compound  space group  system  functional  remark  net spin magnetic moment per cell [μ_B]  largest on-site spin moment [μ_B]
WMoS4  P-6m2  P substituting for S (next to 3 Mo), 25% P  PBE  doubtful  0.046  0.028
rhombohedral F2 Na1 Tl1  No. 166  Mn-for-Na substitution (Mn_Na), 1 of 7 replaced  PBEsol+U  doubtful: the moment doesn't fit the electron count, so bands are partly filled on this k-mesh  4.889  4.652